DFT results

Calculations on a surface O atom (bonded to Ga, Zn and In; 2.0 Å below the surface's top heavy atom) of pristine am-InGaZnO4 surface with r²SCAN+rVV10 (remark: one small patch, and a learned potential made the glass) yield a bonded O–Ga distance of 1.85 Å, a bonded O–Zn distance of 1.87 Å and a bonded O–In distance of 2.17 Å.